CaNi2O4 [I41/a] (+2.4% biaxial strain in the (001) plane) was studied in GGA-PBEsol, where its V/N equals 11.0 Å³ per atom.
Ru [Fm-3m] was studied in LDA, where its elastic stiffness constant C44 equals 284.7 GPa, its Poisson's ratio (Voigt–Reuss–Hill average) equals 0.252, its longitudinal wave velocity of the polycrystalline aggregate equals 7.146 km/s, its S-wave velocity of the polycrystalline material equals 4.113 km/s and its θ_D from the mean sound velocity equals 575.7 K. In experiments on Ru (P63/mmc), the longitudinal speed of sound is 6728 m/s, or 6.728 km/s (polycrystal, 293 K). In experiments on Ru (hcp, P63/mmc), the Poisson's ratio is 0.25 and the transverse speed of sound is 3740 m/s. In experiments on Ru (hexagonal, P63/mmc), the Debye temperature is 600 K (approximate).
Within GGA-PBE, Fe₄InLiO₈ [F-43m, No. 216] (remark: not the ground state; doubtful) is found to have a net magnetic moment μ of 1.23 μ_B/atom.
Within LDA, Cd₃Mg₃SeTe₅ [P3m1, No. 156] (remark: doubtful: it includes the strain energy of another functional's geometry) is found to have a heat of formation of -0.61 eV/atom.